Computed values

HPC-Bi2O3, n-type conduction by r2SCAN + spin-orbit coupling => thermopower at 600 K for a doping level of 1e+18 cm⁻³ -551 uV/K, thermopower at 600 K for a doping level of 1e+19 cm⁻³ -357 uV/K, thermopower at 600 K for a doping level of 1e+20 cm⁻³ -190 uV/K, thermopower at 600 K for a doping level of 1e+21 cm⁻³ -72 uV/K
NaGeTaO5 (space group C2/c), n-type conduction by r2SCAN + spin-orbit coupling => thermopower at 600 K for a doping level of 1e+18 cm⁻³ -569 uV/K, thermopower at 600 K for a doping level of 1e+19 cm⁻³ -372 uV/K, thermopower at 600 K for a doping level of 1e+20 cm⁻³ -191 uV/K, thermopower at 600 K for a doping level of 1e+21 cm⁻³ -84 uV/K